First-principles data

| Formula | Symmetry | System | Method | Result | expt. |
|---|---|---|---|---|---|
| Ba2OSe | #129 | - | HSE06+D3 | net spin moment 0.00 μ_B/atom | - |
| CaHgOBr2 | P21/m | - | r²SCAN+rVV10 | net spin moment 0.00 μ_B/atom | - |
| cubic lanthanum dihydride | - | - | r2SCAN | enthalpy of formation -0.74 eV/atom | formation enthalpy = -48.3 kcal/mol (298 K) |
| KTa4O8F5 | C2221 | - | r²SCAN, of the electrons alone, at long wavelengths | refractive index n 1.862; birefringence 0.081 | - |
| antiperovskite Ca3SnO | #221 | temperature: 300 | PET-MAD, anharmonic (SCPH), on a structure that the potential relaxed and DFT didn't | static ω_min in the supercell (SCPH, ML potential, T = 300 K) 57 cm⁻¹; lowest cell-doubling ω_static (SCPH, 300 K, MLIP) 68 cm⁻¹; static ω(Γ) of the lowest optical mode, if IR-active, at T = 300 K (SCPH, MLIP) 123 cm⁻¹; lattice anharmonicity σ for thermal plus zero-point displacements at 300 K by SCPH with a machine-learning force field 0.20; vibrational free energy at 300 K from SCPH with a machine-learned potential -11.8 meV atom⁻¹; minimum T with no imaginary phonon modes (SCPH + MLIP) 0.0 K | - |
| Pa2O2N | P-3m1 | - | isotropic Eliashberg theory in PBEsol | superconducting Tc within the isotropic approximation to Eliashberg theory 0.0 K | - |
| LiHg2 | P6/mmm | - | r2SCAN | Raman shift of the strongest line above 50 cm⁻¹ 114 cm⁻¹; ω_max(Γ) without LO-TO splitting 145 cm⁻¹ | - |
| Pd3CdPbS2 | #166 | - | r2SCAN | enthalpy of formation -0.48 eV/atom | - |
| LiNbRhIn | #216 | start: r²SCAN | GW (G0W0 from r²SCAN) | computed band gap 0.80 eV | - |
| MgTiPd2 | Fm-3m | - | r²SCAN, from the optical spectrum | plasma frequency of the conduction electrons 4.91 eV | - |
| Lu2IrHg | #225 | - | r2SCAN | calculated density 14.80 g/cm^3; ΔE vs. competing phases 80 meV atom⁻¹; cohesive energy 4.77 eV/atom; D(EF) 0.51 per eV per atom | - |
| Sc4Se4S | #12 | - | r2SCAN | atomic volume 21.6 Å3/atom | - |